Simulation summary

| compound | space group | case | method | remark | result |
|---|---|---|---|---|---|
| O vacancy binding two H atoms in amorphous In-Ga-O (In:Ga = 2:1) | - | over 7 sampled electron-trap-capable sites, EC − EF = 0 eV | HSE06 (relaxed in HSE06) | a learned potential made the glass; not checked against measurements | fraction of sites with stable charge state +2 100 % |
| NiAl(110) (clean surface) | - | Ti atom (bonded to 4 I, and to Ni of the surface) of intact adsorbed TiI4, surface coverage 1.08 nm⁻² | RPBE ΔSCF on r2SCAN+rVV10 geometries | not checked against measurements; at best metastable, as a reacted form is lower; less sure for a transition metal in a compound | core-level Ti 2p3/2 binding-energy shift (relative to Ti bonded to 4 I in gaseous titanium tetraiodide, after adding the adsorbate-free surface's work function) -3.55 eV |
| surface scission of the Al–N(CH3)3 bond, Al(N(CH3)3)* → Al* + N(CH3)3*, on Al3Sc(111) with mixed Al/Sc termination | - | - | harmonic transition-state theory on optB88-vdW//rev-vdW-DF2 | the same calculation in rev-vdW-DF2 missed its lab check on barriers | decadic logarithm of the forward rate coefficient in s⁻¹ at 200 °C 7.6; decadic logarithm of the forward rate coefficient in s⁻¹ at 300 °C 8.6; decadic logarithm of the forward rate coefficient in s⁻¹ at 400 °C 9.4; log10 kb (s⁻¹ per site, unit coverages) at 300 °C 8.6 |
| bare (110) face of tungsten | - | bis(cyclopentadienyl)dimethylhafnium adsorbed on a full inhibitor layer of acetylacetone (enol) (bound by Hacac → C5H7O2* + ½ H2; 2.7 per nm²), in-plane cell area 1.48 nm² | transition-state theory on rev-vdW-DF2//r2SCAN+rVV10 | not checked against measurements; with estimated vibrations | base-10 logarithm of the rate constant for desorption of the intact molecule in s⁻¹ at 150 °C 12.5 |
| Si-N bond breaking by H2O (aqueous, Si3N4 cluster model Si(NH2)3-NH2) | - | +3 explicit H2O, pure H2O, associative | DLPNO-CCSD(T)/CBS//B3LYP-D4 plus ωB97M-V/SMD solvation | this method missed its lab check; the change with temperature is unreliable; ωB97M-V's Si-N barriers are far below those from measured etch rates | log10 of the per-bond transition state theory rate in s⁻¹ at 80 °C in pure H2O -0.8; log10 of the per-bond transition state theory rate in s⁻¹ at 160 °C in pure H2O 0.3 |
| V2B3 | Cmcm | single-crystalline, (110) top surface, in-plane current with I ⟂ [001], specularity parameter p = 0 at all surfaces | r2SCAN + a Boltzmann size-effect model | not checked against measurements; its bulk resistivity comes from a calculation that missed its lab check | line resistivity at 295 K (5 nm CD, aspect ratio 1) 42.5 uOhm cm; line resistivity at 295 K (10 nm CD, aspect ratio 1) 29.4 uOhm cm; line resistivity at 295 K (20 nm CD, aspect ratio 1) 22.8 uOhm cm |
| hydroxylated wurtzite ZnO(0001) with a bridging OH density of 5.6 × 10¹⁴ cm⁻² | - | C atom (in C6H18HfN3; bonded to 3 H and N; one of 6 alike) of the adsorbed product of the step O-H* + Hf(NMe2)4 → O-Hf(NMe2)3* + HNMe2, surface coverage 0.92 nm⁻² | r2SCAN on r2SCAN+rVV10 geometries | the slab has an unscreened polarization field; the product may have lower forms | Q_Bader of C (ground state) 0.37 e; QTAIM charge of C in the presence of the core hole, including the hole's charge -0.72 e; change in adsorbate Bader electron population from the ground state to the core-hole state (overestimates electron transfer) 0.19; highest minus lowest initial-state C 1s core-level shift (CLS) among like atoms 0.41 eV |
| SiI3N(C(CH3)(NCH3))(CH3) adsorbed on Si-terminated MnP-type RhSi(011) (axes b < a < c) | - | - | optB88-vdW//rev-vdW-DF2 | the same calculation in rev-vdW-DF2 missed its lab check on binding energies; a lower, chelated state may have been missed | harmonic free energy of adsorption at 10 Pa and 200 °C -0.01 eV; harmonic free energy of adsorption at 10 Pa and 300 °C 0.32 eV; harmonic free energy of adsorption at 10 Pa and 400 °C 0.65 eV |